[HSE06+D3] LaHAt2 in R3m, on the lattice of LaFAt2: mean nearest-neighbour distance = 2.923 Å, average H-site bond length (3 nearest neighbors) = 2.492 Å